Calculated properties

formula	symmetry	method	result
Nb2C	Pnnm, no. 58	PBEsol+DMFT	maximum long-time d-shell magnetic moment in the paramagnetic phase 0.000 Bohr magnetons; highest instantaneous on-site magnetic moment of the d electrons 1.687 Bohr magnetons; quasiparticle mass enhancement 1/Z 1.075
Ba3Mg3AsP2H3	R3	DFT (PBEsol)	formation energy per atom -0.8 eV atom⁻¹